Li6LaSb3 [R-3m] (temperature: 900, bands: hse06, carriers: electrons, doping: 19) was studied in r²SCAN's bands fitted to HSE06's (with spin-orbit coupling), where its input bandgap (HSE06+SOC) equals 0.35 eV.
Within r²SCAN's bands fitted to HSE06's (with spin-orbit coupling), InGaTe5 [I-4] (temperature: 600, bands: hse06, carriers: electrons, doping: 19) is found to have an input bandgap (HSE06+SOC) of 1.55 eV.
Within r²SCAN's bands fitted to HSE06's (with spin-orbit coupling), AgGaO$_{2}$ [Pna2$_{1}$, orthorhombic] is found to have an input bandgap (HSE06+SOC) of 1.78 eV.
CdSiTe$_{4}$Tl$_{2}$ [I$\bar{4}$2m, tetragonal] (temperature: 600, bands: hse06, carriers: electrons, doping: 19) was studied in r²SCAN's bands fitted to HSE06's (with spin-orbit coupling), where its input bandgap (HSE06+SOC) equals 0.95 eV.
Within r²SCAN's bands fitted to HSE06's (with spin-orbit coupling), Cu$_{3}$Po$_{4}$Ta [P$\bar{4}$3m, cubic] (temperature: 600, bands: hse06, carriers: electrons, doping: 19) is found to have an input bandgap (HSE06+SOC) of 1.08 eV.
HgLi$_{2}$SnTe$_{4}$ [I$\bar{4}$2m, tetragonal] (temperature: 600, bands: hse06, carriers: electrons, doping: 19) was studied in r²SCAN's bands fitted to HSE06's (with spin-orbit coupling), where its input bandgap (HSE06+SOC) equals 1.07 eV.
α-Al$_{2}$O$_{3}$ (temperature: 300, bands: hse06, carriers: electrons, doping: 19) was studied in r²SCAN's bands fitted to HSE06's (with spin-orbit coupling), where its input bandgap (HSE06+SOC) equals 8.10 eV.
spinel ZnGa2O4 [Fd-3m] (temperature: 300, bands: hse06, carriers: electrons, doping: 19) was studied in r²SCAN's bands fitted to HSE06's (with spin-orbit coupling), where its input bandgap (HSE06+SOC) equals 4.40 eV.
Pb7Bi4Te13 [P-1] (temperature: 600, bands: hse06, carriers: electrons, doping: 19) was studied in r²SCAN's bands fitted to HSE06's (with spin-orbit coupling), where its input bandgap (HSE06+SOC) equals 0.32 eV.
AsLaSe [Pnma, orthorhombic] (temperature: 600, bands: hse06, carriers: holes, doping: 19) was studied in r²SCAN's bands fitted to HSE06's (with spin-orbit coupling), where its input bandgap (HSE06+SOC) equals 0.91 eV.
AsLaS [Pnma, orthorhombic] (temperature: 900, bands: hse06, carriers: electrons, doping: 19) was studied in r²SCAN's bands fitted to HSE06's (with spin-orbit coupling), where its input bandgap (HSE06+SOC) equals 0.62 eV.
HgMg$_{3}$Se$_{4}$ [P$\bar{4}$3m, cubic] was studied in r²SCAN's bands fitted to HSE06's (with spin-orbit coupling), where its input bandgap (HSE06+SOC) equals 2.20 eV.
Within r²SCAN's bands fitted to HSE06's (with spin-orbit coupling), Ga$_{2}$IrZn [P4$_{2}$nm, tetragonal] (temperature: 600, bands: hse06, carriers: holes, doping: 19) is found to have an input bandgap (HSE06+SOC) of 0.52 eV.
Bi$_{2}$Co$_{3}$LiSnZr$_{3}$ [P3m1, trigonal] (temperature: 900, bands: hse06, carriers: holes, doping: 19) was studied in r²SCAN's bands fitted to HSE06's (with spin-orbit coupling), where its input bandgap (HSE06+SOC) equals 1.22 eV.
Within r²SCAN's bands fitted to HSE06's (with spin-orbit coupling), CdMg$_{3}$Sb$_{8}$ [C222, orthorhombic] (temperature: 600, bands: hse06, carriers: electrons, doping: 19) is found to have an input bandgap (HSE06+SOC) of 1.22 eV.
Within r²SCAN's bands fitted to HSE06's (with spin-orbit coupling), AgCu$_{2}$Se$_{4}$Ta [P$\bar{4}$2m, tetragonal] (temperature: 600, bands: hse06, carriers: holes, doping: 19) is found to have an input bandgap (HSE06+SOC) of 2.32 eV.